Simulation summary

gas-phase ion-pair formation e⁻ + Ta(OMe)2 → Ta(OMe)⁺ + OCH3⁻ + e⁻ by r2SCAN-D4//ωB97X-D3(BJ) (remark: not checked against measurements; a ground state's spin is unsure) -> reaction threshold energy from thermochemistry at 0 K 10.37 eV
gas-phase dissociative ionization e⁻ + n-C3F7OCF=CF2 → n-C3F7 + CF2CFO⁺ + 2 e⁻, parent molecule: perfluoro(propyl vinyl ether) by PBE0-D3(BJ)//ωB97X-D3(BJ) -> reaction threshold energy from thermochemistry at 0 K 11.60 eV
gas-phase dissociative electron attachment e⁻ + SiHMeCl2 → SiHMeCl⁻ + Cl by PBE0-D3(BJ)//ωB97X-D3(BJ) (remark: not checked against measurements) -> reaction threshold energy from thermochemistry at 0 K 3.23 eV
gas-phase ion-pair formation e⁻ + GaMe(AsH3) → Ga(AsH3)⁺ + CH3⁻ + e⁻ by ωB97M-V//ωB97X-D3(BJ) (remark: not checked against measurements) -> reaction threshold energy from thermochemistry at 0 K 7.94 eV
gas-phase dissociative ionization e⁻ + WO2(NMe2)2 → WO(NMe2)2 + O⁺ + 2 e⁻ by B2GP-PLYP-D3(BJ)//ωB97X-D3(BJ) (remark: not checked against measurements) -> reaction threshold energy from thermochemistry at 0 K 20.93 eV
gas-phase electron-impact dissociative ionization NiBr(NH2) + e⁻ → NH2⁺ + NiBr + 2e⁻ by CCSD(T)//ωB97X-D3(BJ) (remark: not checked against measurements) -> reaction threshold energy from thermochemistry at 0 K 14.25 eV
gas-phase electron-impact dissociative ionization SiHFClBr + e⁻ → H⁺ + SiFClBr + 2e⁻ by CCSD(T)//ωB97X-D3(BJ) (remark: not checked against measurements) -> reaction threshold energy from thermochemistry at 0 K 17.59 eV
gas-phase dissociative ionization e⁻ + SiMe2(tBu) → SiMe(tBu) + CH3⁺ + 2 e⁻ by r2SCAN-D4//ωB97X-D3(BJ) (remark: not checked against measurements) -> reaction threshold energy from thermochemistry at 0 K 12.99 eV
gas-phase dissociative electron attachment e⁻ + MnMe(CO)2 → Mn(CO)2⁻ + CH3 by PBE0-D3(BJ)//ωB97X-D3(BJ) (remark: not checked against measurements; a ground state's spin is unsure) -> reaction threshold energy from thermochemistry at 0 K 1.33 eV
gas-phase dissociative ionization e⁻ + Et2S → CH3CH2SCH2CH2 + H⁺ + 2 e⁻, parent molecule: diethyl sulfide by B2GP-PLYP-D3(BJ)//ωB97X-D3(BJ) (remark: not checked against measurements) -> reaction threshold energy from thermochemistry at 0 K 17.74 eV
gas-phase dissociative ionization e⁻ + AlH2Et → AlHEt⁺ + H + 2 e⁻ by r2SCAN-D4//ωB97X-D3(BJ) (remark: not checked against measurements) -> reaction threshold energy from thermochemistry at 0 K 10.08 eV
Mo(NH2)2⁺ + O + 2e⁻ channel in electron ionization of gaseous MoO(NH2)2 by r2SCAN-D4//ωB97X-D3(BJ) (remark: not checked against measurements; a ground state's spin is unsure) -> reaction threshold energy from thermochemistry at 0 K 13.35 eV
gas-phase dissociative ionization e⁻ + AlBr3(NCMe) → AlBr2(NCMe) + Br⁺ + 2 e⁻, NCMe: acetonitrile by CCSD(T)//ωB97X-D3(BJ) (remark: not checked against measurements) -> reaction threshold energy from thermochemistry at 0 K 16.21 eV
the gas-phase dissociative ionization e⁻ + AcOtBu → OtBu⁺ (rearranged) + CH3CO + 2 e⁻, parent molecule: tert-butyl acetate by ωB97M-V//ωB97X-D3(BJ) -> reaction threshold energy from thermochemistry at 0 K 10.02 eV
Cl⁻ + SnF2⁺ ion-pair channel of gas-phase SnF2Cl under electron impact by ωB97M-V//ωB97X-D3(BJ) (remark: not checked against measurements) -> reaction threshold energy from thermochemistry at 0 K 9.03 eV
gas-phase dissociative electron attachment e⁻ + SnHMe → SnMe + H⁻ by PBE0-D3(BJ)//ωB97X-D3(BJ) (remark: not checked against measurements) -> reaction threshold energy from thermochemistry at 0 K 1.91 eV